TiTaNbPd (F-43m) | r2SCAN | spectral position of the reflectivity minimum: 410 nm | reflectance R(λ_dip): 62 %
PbTeO4 (C2/c) | r2SCAN | hole effective mass mh* at 15° from [001]: 1.5 m0 | hole effective mass at 15 degrees from the direction perpendicular to the bc plane: 2.8 m0 | hole effective mass along the b axis: 9.7 m0
ScNi2Al5 (I4/mmm) | r2SCAN | Sc 3d orbital occupancy per atom: 2.2 | scandium 3d band centre (filled states only, Fermi level at zero): -1.79 eV | Ni 3d orbital occupancy per atom: 8.9 | nickel 3d band centre (filled states only, Fermi level at zero): -2.40 eV | Al 3p orbital occupancy per atom: 2.3 | aluminum 3p band centre (filled states only, Fermi level at zero): -3.80 eV
Cs3AgMn2Cl9 (P-3m1) | HSE06 | calculated energy gap for one spin direction: 5.27 eV